{"formula": "(111) facet of CaF2", "case": "reaction Ca* + 2 F* + CH3OH(g) → Ca vacancy + CaF(OCH3)(g) + HF(g) at a top Ca atom (originally bonded to 7 F), 1.52 nm² surface cell", "xc": "RPBE//r2SCAN+rVV10", "remark": "r2SCAN+rVV10 missed its lab check on which materials etch", "total reaction energy per atom removed [eV]": 5.43}
{"formula": "alpha-quartz GeO2", "sg": "P3121", "case": "N on O's site, net spin 2 μB at charge +1 and 1 μB at charge 0", "xc": "HISS", "remark": "the same atoms are lower as another defect; such values missed their lab check", "vertical photoluminescence energy for electron capture at charge +1 [eV]": 2.96, "Franck-Condon photoionization energy for electron release from charge 0 [eV]": 6.35, "vertical emission energy for radiative hole capture at charge state 0 [eV]": 0.56, "vertical valence-band-to-defect transition energy, initial charge +1 [eV]": 3.95}
{"formula": "ZrSi2", "sg": "Cmcm", "case": "F migration by the interstitial mechanism, at the highest saddle for diffusion in three dimensions, F next to 2 Si and 2 Zr", "xc": "r²SCAN", "minimum F-Si distance [Å]": 1.79, "minimum F-Zr distance [Å]": 2.18, "separation of the fluorine atom from the closest ideal F-neighboring silicon lattice site [Å]": 1.45, "F hop length [Å]": 1.14}
{"formula": "a Ga dangling bond (backed by three N) near the interface of SiO2 on the polar faces of GaN", "case": "0.7 Å into the GaN from interface 1, the Ga face, (0001), of GaN against SiO2, total charge 0, reaction: among the atoms of Ga-F + H2O, a step that breaks Ga-O, Ga-F and O-H and forms Ga-O, Ga-O and F-H", "xc": "r²SCAN", "remark": "one path at one site in one model; a more direct path may be much lower; an end point may not be fully relaxed; may include a change elsewhere in the stack; not checked against measurements", "forward reaction barrier [eV]": 1.42}
{"formula": "H interstitial near the o-Hf0.5Zr0.5O2(100)/a-Al2O3 interface", "case": "interface 1, 6.4 Å deep in orthorhombic Hf0.5Zr0.5O2, binds 1 O when in charge state +1 and 1 Hf + 2 Zr when in charge state -1", "xc": "HSE06", "remark": "one site in one model; this method missed its lab check", "trap level E_t(+1/-1) referenced to E_V of orthorhombic Hf0.5Zr0.5O2 [eV]": 3.88, "(+1/-1) charge transition level relative to the o-Hf0.5Zr0.5O2 CBM, measured downward [eV]": 1.68, "E(+1/-1) − E_V, with E_V of amorphous Al2O3 [eV]": 3.68, "trap depth below the conduction band of amorphous Al2O3, +1/-1 transition [eV]": 1.76}
{"formula": "zinc-blende GaAs", "sg": "F-43m", "case": "interstitial Fe, in its lowest form at each charge", "xc": "r²SCAN", "minimum principal component of the elastic dipole tensor, charge state +2, Fermi level at the valence band maximum (positive for expansion) [eV]": 6.6, "middle principal elastic dipole moment at charge +2, Fermi level at VBM (sign convention: positive expands the crystal) [eV]": 6.6, "largest eigenvalue of the defect force-dipole tensor at charge +2, with the Fermi level at the valence band edge (positive when the defect expands the lattice) [eV]": 8.1}
{"formula": "bare diamond(100), with symmetric dimers (2×1)", "case": "surface C atom (bonded to 3 C, and to C of the adsorbate; 0.1 Å above the adsorbate-free surface's top heavy atom; one of 3 alike) beside intact adsorbed acetylacetone (enol), coverage 0.99 per nm²", "xc": "r2SCAN+rVV10", "remark": "at best metastable, as a reacted form is lower", "length of the shortest carbon–carbon bond [Å]": 1.53, "length of the longest carbon–carbon bond [Å]": 1.59, "d(C–C) to the adsorbate [Å]": 1.59}
{"formula": "InPd2", "sg": "No. 62", "case": "(110)-oriented single crystal, current direction [1-10], completely diffuse boundary scattering at the surfaces", "xc": "r2SCAN + a Boltzmann size-effect model", "remark": "not checked against measurements; its bulk resistivity comes from a calculation that missed its lab check", "line resistivity at 295 K (5 nm CD, aspect ratio 1) [μΩ-cm]": 64.2, "line resistivity at 295 K (10 nm CD, aspect ratio 1) [μΩ-cm]": 41.1, "line resistivity at 295 K (20 nm CD, aspect ratio 1) [μΩ-cm]": 29.4}
{"formula": "lone In ad-atom on Ta(100)", "xc": "RPBE", "remark": "the same calculation in r2SCAN+rVV10 missed its lab check on metal adatoms", "adsorption energy relative to the free atom (negative = bound) [eV]": -2.581}
{"formula": "gaseous Ir(CNMe)", "case": "name: (methyl isocyanide)iridium", "xc": "binary-encounter-Bethe (BEB) theory on G0W0 levels//ωB97X-D3(BJ)", "remark": "not checked against measurements", "Maxwellian EII rate coefficient at kT_e = 2 eV [m³/s]": 1.8e-15, "Maxwellian EII rate coefficient at kT_e = 3 eV [m³/s]": 8.9e-15, "Maxwellian EII rate coefficient at kT_e = 5 eV [m³/s]": 3.9e-14, "Maxwellian EII rate coefficient at kT_e = 10 eV [m³/s]": 1.5e-13}
{"formula": "short-circuited NiSi2(111)/wz-Al0.67Sc0.33N(0001)/NiSi2(111) heterostructure with each electrode terminated by its Si plane", "case": "8 cation planes thick, ordered alloy with zigzag chains of the rarer cation, fluorite-type NiSi2 strained to fit the film, abrupt single-domain model, polarized from bottom to top, with one N vacancy in the outermost layer at the top interface, one per 83 Å², neutral cell", "xc": "RPBE on r2SCAN+rVV10 geometries", "remark": "not checked against measurements; includes a slide or shear of the stack", "uncorrected E_vac relative to N2 at 0 K [eV]": 3.06}
{"formula": "diamond-cubic Ge", "sg": "Fd-3m", "case": "Cu on Ge's site, at the measured lattice, charge -2, spin 1/2, about Cs symmetry, nucleus: Ge with 1 Cu at 2.35 Å and 3 Ge at 2.44 to 2.46 Å, with the most spin", "xc": "DD-PBE0 on HSE06 geometries", "remark": "probably depends on the cell's size; sensitive to the k-mesh; the isotropic part lacks core polarization", "isotropic hyperfine coupling A_iso of the ⁷³Ge nucleus [MHz]": -67.3, "uniaxial part (A∥ − A_iso)/2 of the Ge-73 hyperfine tensor [MHz]": -7.47}
{"formula": "BN", "sg": "No. 216", "case": "substitutional Mg impurity at the B site complexed with the N vacancy (Mg_B–V_N), charge -1, spin 1/2, about Cs symmetry, nucleus: N with 4 B at 1.55 to 1.57 Å, 3.85 Å from the atom with the most spin, mean of 2 alike", "xc": "HSE06", "¹⁴N isotropic hyperfine coupling constant [MHz]": 2.95, "¹⁴N dipolar HFCC A_dip (A∥ = A_iso + 2A_dip) [MHz]": 0.36, "quadrupolar coupling constant C_Q for nitrogen-14 [MHz]": -0.12, "η_Q": 0.39, "∫(ρ↑ − ρ↓) dV over the atom's Voronoi cell [electrons]": 0.006, "net s-electron spin within the atom's projector augmented-wave sphere [electrons]": 0.001}
{"formula": "H-passivated Si(110) with a single H on every outermost Si atom", "case": "reaction Si-H* + AlMe3 → Si-AlMe2* + CH4 (ligand exchange on a hydrogen-ended surface), 1.25 nm² supercell", "xc": "transition-state theory on HSE06-D3(BJ)//r2SCAN+rVV10 with a ωB97M-V cluster correction", "remark": "not checked against measurements", "log10(k_f/s⁻¹) at 300 °C starting from the adsorbed pre-reaction complex": 0.3, "log10(k_f/s⁻¹) at 400 °C starting from the adsorbed pre-reaction complex": 2.2}
{"formula": "4H-SiC", "case": "substitutional Mg impurity at the Si site complexed with a substitutional N impurity at the C site (Mg_Si–N_C), 4H polytype, charge state +1, S = 1, at the hexagonal C and quasi-cubic Si sites, approximately Cs symmetry", "xc": "PBEsol on HSE06 geometries", "remark": "such values missed their lab check; not corrected for spin contamination; values under 150 MHz may be the supercell's", "spin-spin contribution to the zero-field splitting D [MHz]": 1066, "magnitude of the spin-spin contribution to the fine-structure parameter E [MHz]": 99}
{"formula": "a-SiO2 surface at a coverage of 4.1 OH/nm²", "case": "band of the bend of OH bonded to Hf and Si (the lower in wavenumber of 2 such; one mode per cell) at the reacting site after the step (O)2HfCl2* + H2O → (O)2HfCl(OH)* + HCl (earlier: HfCl4 binds at O-H and loses Cl as HCl, then the grafted group loses Cl as HCl to another O-H), cell area 1.5 nm²", "xc": "rev-vdW-DF2", "remark": "not checked against measurements; one small patch, and a learned potential made the glass; the product may have lower forms; less sure, as it couples to atoms that were held", "out-of-plane IR intensity per cell [km/mol]": 10}